trigonal Ge₂TeSe₃ (P-3m1) | rVV10 | bulk elastic modulus: 54 GPa
cubic V₃Te (Pm-3n) | PBEsol | bulk elastic modulus: 195 GPa